DFT results

At the LDA level, the (100) surface of MgNiSn2 (space group Cmmm) (6.9 Å film) shows a work function Φ of 4.4 eV.
According to SG4, the (10-10) facet of Ti3Nb3GeSi2 (space group P-62m) (11.8 Å thick layer) has a work function Φ of 4.1 eV.
At the PBEsol level, the (101) facet of Au2In (space group I4/mcm) (13.6 Å thick layer) shows a work function Φ of 4.7 eV.
According to r2SCAN, the (101) surface of V2MnRu3 (space group P4/mmm) (11.3 Å film) (remark: not the ground state; doubtful) has a work function Φ of 3.9 eV.
At the PBEsol level, the (10-10) facet of GdLa2O3 (space group P-3m1) (9.2 Å thick layer) shows a work function Φ of 3.0 eV.
At the LDA level, the (0001) facet of CdSb2 (space group P-3m1) (21.9 Å thick layer) shows a work function Φ of 5.0 eV.
At the PBEsol+SOC level, a (0001) film of MoRu2 (about 13 Å thick, with Co for the outermost Ru) shows a work function Φ of 4.4 eV.
According to HSE06, the (100) facet of CaCo2P2 (space group P4/nmm) (15.4 Å thick layer) has a work function Φ of 3.8 eV.
At the HSE06 level, the (001) surface of Sc2Ta3C4 (space group C2/m) (20.6 Å film) shows a work function Φ of 2.6 eV.
According to PBEsol, the (10-10) facet of Ni2AgIn (space group P-3m1) (10.2 Å thick layer) has a work function Φ of 4.2 eV.
According to v2-sregTM, the (100) facet of NbZnGa (space group P4/nmm) (9.2 Å thick layer) has a work function Φ of 4.4 eV.
At the PBEsol level, the (110) facet of V8Al (space group I4/mmm) (18.9 Å thick layer) shows a work function Φ of 4.9 eV.
According to PBEsol, the (11-20) facet of Ba2RhNi2 (space group R-3m) (4.2 Å thick layer) has a work function Φ of 2.7 eV.
According to HSE06, the (10-10) facet of Sc4Zn3Si (space group R-3m) (6.7 Å thick layer) has a work function Φ of 3.5 eV.
At the PBEsol level, the (110) facet of TaMn2Si (space group Fm-3m) (8.2 Å thick layer) shows a work function Φ of 4.6 eV.
According to vdW-DF3-opt2, the (110) facet of WPtAu (space group P4/nmm) (9.8 Å thick layer) has a work function Φ of 5.2 eV.
According to LDA, the (001) facet of Pd2InSb (space group P21/c) (9.2 Å thick layer) has a work function Φ of 4.5 eV.
According to r2SCAN, a (11-20)-cut slab of Pd2AsTe (approximately 8 Å thick) has a work function Φ of 4.9 eV.
At the r²SCAN+rVV10 level, the (100) facet of ScRh2Si2 (space group I4/mmm) (7.9 Å thick layer) shows a work function Φ of 4.5 eV.
At the PBEsol level, the (110) facet of IrGe (space group Pnma) (7.5 Å thick layer) shows a work function Φ of 4.8 eV.
According to BEEF-vdW, a (11-20)-cut slab of AgZnGa (approximately 9 Å thick) has a work function Φ of 4.5 eV.
At the HSEsol level, the (101) facet of Hf5Ru4Zn (space group P4/mmm) (12.6 Å thick layer) shows a work function Φ of 3.7 eV.
At the HSE06 level, the (100) facet of VW4Si3 (space group I4/mcm) (9.6 Å thick layer) shows a work function Φ of 4.8 eV.
At the PBEsol level, the (0001) facet of Ba3CrN3 (space group P63/m) (8.1 Å thick layer) shows a work function Φ of 2.3 eV.
According to PBEsol, the (010) surface of TaNbMoP3 (space group Amm2) (9.8 Å film) (remark: doubtful: the cells may differ in a second way, such as a distortion that only some of them made, so their differences needn't come from the stated change) has a work function Φ of 4.3 eV.
According to r2SCAN, the (001) facet of NbMo2 (space group I4/mmm) (9.5 Å thick layer) has a work function Φ of 3.8 eV.
According to HSE06, the (111) facet of Cu3Au-type TiIr3 (11.1 Å thick layer) has a work function Φ of 5.0 eV.
At the PBEsol level, the (11-20) surface of Ti2InN (space group R3m) (9.1 Å film) shows a work function Φ of 3.5 eV.
According to HSEsol, a (111)-cut slab of YbTl3 (approximately 8 Å thick) has a work function Φ of 3.6 eV.
At the HSE06 level, a (11-20) film of V2AlC (about 7 Å thick (on the ordered crystal's own axes)) shows a work function Φ of 3.6 eV.
At the v2-sregTM level, the (110) facet of VMo (space group Fd-3m) (4.3 Å thick layer) shows a work function Φ of 4.7 eV.
At the r2SCAN level, the (11-20) facet of Zr4RuAlC2 (space group P-6m2) (6.5 Å thick layer) shows a work function Φ of 3.0 eV.